nickel cobalt aluminum oxide (NiCoAl2O6) (R3, #146) was studied in r2SCAN+U, where its magnetic moment per atom equals 0.0 μB/atom.
Within DFT (r2SCAN), cubic perovskite CsF3Yb (Pm-3m, #221) is found to have a magnetic moment per atom of 0.0 μB/atom.
Within DFT (r2SCAN), titanium ruthenium fluoride (TiRuF6) (R-3, #148) is found to have a magnetic moment per atom of 0.0 μB/atom.
Within hybrid DFT (HSE06), potassium sodium zinc phosphide (KNaZn2P2) (P-3m1, #164) is found to have a magnetic moment per atom of 0.0 μB/atom.
Within DFT (r2SCAN), DyRh3PdPb intermetallic (R3m, #160) (remark: 4f moments left out) is found to have a magnetic moment per atom of 0.0 μB/atom.
Within DFT (r2SCAN), NaHgTlBi intermetallic (Pmmm, #47) is found to have a magnetic moment per atom of 0.0 μB/atom.
Within r2SCAN+rVV10, barium magnesium carbonate (R-3, #148) is found to have a magnetic moment per atom of 0.0 μB/atom.
Within DFT (r2SCAN), thorium gold germanide (ThAu2Ge2) (I4/mmm, #139) is found to have a magnetic moment per atom of 0.0 μB/atom.
Within r2SCAN+rVV10, C3FRb (R-3m, #166) is found to have a magnetic moment per atom of 0.0 μB/atom.
sodium titanium oxide (Na2TiO3) (Cmcm, #63) was studied in DFT (r2SCAN), where its magnetic moment per atom equals 0.0 μB/atom.
Within DFT (r2SCAN), yttrium scandium cobalt germanide (YScCo2Ge4) (P21/m, #11) is found to have a magnetic moment per atom of 0.0 μB/atom.
H2La2O2Pd (I4/mmm, #139) was studied in DFT (r2SCAN), where its magnetic moment per atom equals 0.0 μB/atom.
Within DFT (r2SCAN), cerium copper silicide (CeCu2Si2) (I4/mmm, #139) is found to have a magnetic moment per atom of 0.0 μB/atom.
TiSb2S5 (P2) was studied in vdW-DF-cx, where its magnetic moment per atom equals 0.0 μB/atom.
Within DFT (r2SCAN), calcium copper nitride (CaCuN) (I4/mmm, #139) is found to have a magnetic moment per atom of 0.0 μB/atom.
calcium magnesium copper arsenide (CaMg2Cu3As3) (R3m, #160) was studied in hybrid DFT (HSE06), where its magnetic moment per atom equals 0.0 μB/atom.